Computed values

## polar orthorhombic Hf₀.₅Zr₀.₅O₂ (space group 29) with cation-site Tm at 6.25% and compensating O vacancies on 1.56% of the O sublattice, 0 GPa, Hf₁₅Zr₁₅Tm₂O₆₃ quasirandom supercell, single configuration
DFT-LDA results
tr(ε^S)/3 (static, relative): 22.7
κ along the long axis a (static, fixed strain): 19.8
static dielectric constant along b at fixed strain: 24.2
low-frequency dielectric constant along [001], the polar axis, at constant strain: 23.9

## monoclinic P21/c Hf₀.₅Zr₀.₅O₂ with uncompensated V_O on 3.12% of the O sites, film constrained in plane to the (001) net of the polar phase, biaxially strained by -2%, own lowest-energy orientation, alloy modeled by one Hf₁₆Zr₁₆O₆₂ SQS
r²SCAN+rVV10 results
remark: not checked against measurements
tr(ε^S)/3 (static, relative): 17.9
static permittivity normal to the film at fixed strain, with its long axis along the film's normal and its twofold axis in the film's plane: 15.4
tr(ε_∞)/3: 5.17
lowest principal low-frequency permittivity at constant strain, electronic plus ionic: 15.2
intermediate principal static dielectric constant (strain-clamped): 18.6
highest principal static relative permittivity at constant strain: 20.1

## La-V co-doped m-ZrO₂ (P21/c), 3.12 cat% La and 3.12 cat% V, 0 GPa, Zr₃₀LaVO₆₄ quasirandom supercell, single configuration
GGA-PBEsol results
tr(ε^S)/3 (static, relative): 22.9
lowest principal low-frequency permittivity at constant strain, electronic plus ionic: 18.2
intermediate principal static dielectric constant (strain-clamped): 23.9
highest principal static relative permittivity at constant strain: 26.4

## polar orthorhombic (Pca21) Hf0.5Zr0.5O2 with Ba on 6.25% of the cation sites and Nb on 12.5% of the cation sites, stress-free, one quasi-random Hf13Zr13Nb4Ba2O64 cell
r²SCAN results
tr(ε^S)/3 (static, relative): 28.2
κ along the long axis a (static, fixed strain): 24.3
static dielectric constant along b at fixed strain: 31.2
low-frequency dielectric constant along [001], the polar axis, at constant strain: 29.0

## perovskite SrZrO3 with 6 Sn for Zr in 8 formula units, one quasi-random cell, stress-free, space group P21/m, pseudocubic axes a ≤ b ≤ c, single domain at 0 K and fixed strain
GGA-PBEsol results
remark: the same calculation in r2SCAN+rVV10 missed its lab check
mean static dielectric constant ε_0: 19.9
static relative permittivity along the a axis: 19.3
static ε_r along b: 21.5
static permittivity ε_c: 19.0

## a (001) superlattice of perovskite CaTiO3 and CaZrO3, 1 and 1 cation planes in turn, stress-free, space group P21, pseudocubic axes a ≤ b, single domain at 0 K and fixed strain
GGA-PBEsol results
remark: the same calculation in r2SCAN+rVV10 missed its lab check; the cell is polar, so this may be a frozen ferroelectric's response; r2SCAN+rVV10 overestimates undoped CaTiO3's permittivity
mean static dielectric constant ε_0: 48.6
static k value (out of plane): 50.5
static relative permittivity along the a axis: 57.4
static ε_r along b: 38.0
static permittivity ε_c: 50.5

## Tb-doped tetragonal (P42/nmc) Hf₀.₅Zr₀.₅O₂ with Tb on 6.25% of cation sites and compensating vacancies on 1.56% of O sites, 0 GPa, Hf₁₅Zr₁₅Tb₂O₆₃ quasirandom supercell, single configuration
r²SCAN+rVV10 results
remark: this method missed its lab check; functionals disagree widely
tr(ε^S)/3 (static, relative): 47.2
lowest principal low-frequency permittivity at constant strain, electronic plus ionic: 20.9
intermediate principal static dielectric constant (strain-clamped): 54.5
highest principal static relative permittivity at constant strain: 66.3

## Ba-doped tetragonal (P42/nmc) HfO₂ with Ba on 6.25% of cation sites and compensating vacancies on 3.12% of O sites, film constrained in plane to the (111) net of the polar phase, biaxially strained by +2%, own lowest-energy orientation, alloy modeled by one Hf₃₀Ba₂O₆₂ SQS
r²SCAN results
remark: the same calculation in r2SCAN+rVV10 missed its lab check; the tetragonal cell is distorted, and is tetragonal only on average
tr(ε^S)/3 (static, relative): 29.2
zero-frequency out-of-plane permittivity, strain-clamped, with the fourfold axis roughly 55° from the film normal: 25.0
lowest principal low-frequency permittivity at constant strain, electronic plus ionic: 22.7
intermediate principal static dielectric constant (strain-clamped): 28.7
highest principal static relative permittivity at constant strain: 36.1

## NaCl-type MgO–CaO superlattice with (111) orientation, period of 2 + 2 cation planes, relaxed to zero stress, R3̄m, pseudocubic frame with a ≤ b ≤ c, mechanically clamped single-domain response at 0 K
DFT-LDA results
remark: not checked against measurements; r2SCAN+rVV10 misses the rise in permittivity seen in real (Be,Mg)O films
mean static dielectric constant ε_0: 13.1
static k value (out of plane): 13.0
static relative permittivity along the a axis: 13.1
static ε_r along b: 13.1
static permittivity ε_c: 13.1

## P42/nmc Hf₀.₅Zr₀.₅O₂ containing 6.25 cation% La, 6.25 cation% Y and compensating vacancies on 3.12% of O sites, 0 GPa, Hf₁₄Zr₁₄La₂Y₂O₆₂ quasirandom supercell, single configuration
HSE results
remark: the same calculation in r2SCAN+rVV10 missed its lab check; the tetragonal cell is distorted, and is tetragonal only on average
tr(ε^S)/3 (static, relative): 37.7
lowest principal low-frequency permittivity at constant strain, electronic plus ionic: 24.9
intermediate principal static dielectric constant (strain-clamped): 39.0
highest principal static relative permittivity at constant strain: 49.1

## CaTiO₃ (perovskite, 8 f.u.) with In-for-Ti substitution (×1) and interstitial H (×1), lowest-energy configuration found, zero stress, space group P1, pseudocubic axes a ≤ b ≤ c, single-domain response at 0 K and constant strain
r²SCAN+rVV10 with PBEsol's Born charges and ε∞ results
remark: this method missed its lab check; the cell is polar, so this may be a frozen ferroelectric's response; r2SCAN+rVV10 overestimates undoped CaTiO3's permittivity
mean static dielectric constant ε_0: 112
static relative permittivity along the a axis: 71.5
static ε_r along b: 213
static permittivity ε_c: 49.7

## La-P co-doped m-HfO₂ (P21/c), 3.12 cat% La and 3.12 cat% P, 0 GPa, Hf₃₀LaPO₆₄ quasirandom supercell, single configuration
r²SCAN+rVV10 results
tr(ε^S)/3 (static, relative): 18.0
lowest principal low-frequency permittivity at constant strain, electronic plus ionic: 15.2
intermediate principal static dielectric constant (strain-clamped): 18.4
highest principal static relative permittivity at constant strain: 20.5

## BaTiO₃ (perovskite, 8 f.u. cell, 1 C in place of Ti), single-domain R3m phase at 0 K, strain fixed at the stress-free geometry, pseudocubic a ≤ b ≤ c
DFT-LDA results
remark: the same calculation in r2SCAN+rVV10 missed its lab check; functionals give different forms of the perovskite cell; the cell is polar, so this may be a frozen ferroelectric's response
mean static dielectric constant ε_0: 66.7
static relative permittivity along the a axis: 66.7
static ε_r along b: 66.7
static permittivity ε_c: 66.7

## P21/c Hf₀.₅Zr₀.₅O₂ co-doped with 6.25% Gd and 3.12% Ge on the cation sublattice, charge-compensated by vacancies on 1.56% of O sites, 0 GPa, Zr₁₅Hf₁₄Gd₂GeO₆₃ quasirandom supercell, single configuration
r²SCAN+rVV10 results
tr(ε^S)/3 (static, relative): 18.4
lowest principal low-frequency permittivity at constant strain, electronic plus ionic: 15.4
intermediate principal static dielectric constant (strain-clamped): 19.2
highest principal static relative permittivity at constant strain: 20.7

## P21/c monoclinic phase of Hf₀.₂₅Zr₀.₇₅O₂ with Ti dopants occupying 6.25% of cation sites, 0 GPa, Zr₂₃Hf₇Ti₂O₆₄ quasirandom supercell, single configuration
r²SCAN results
tr(ε^S)/3 (static, relative): 20.8
lowest principal low-frequency permittivity at constant strain, electronic plus ionic: 16.7
intermediate principal static dielectric constant (strain-clamped): 21.7
highest principal static relative permittivity at constant strain: 24.1

## MgO (rock salt) with 4 of Mg substituted by Y plus 2 Mg-site vacancies in 16 formula units, lowest-energy configuration found, zero stress, space group C2, pseudocubic axes a ≤ b ≤ c, single-domain response at 0 K and constant strain
DFT-LDA results
remark: the same calculation in r2SCAN+rVV10 missed its lab check; r2SCAN+rVV10 misses the rise in permittivity seen in real (Be,Mg)O films
mean static dielectric constant ε_0: 22.1
static relative permittivity along the a axis: 11.1
static ε_r along b: 27.7
static permittivity ε_c: 27.7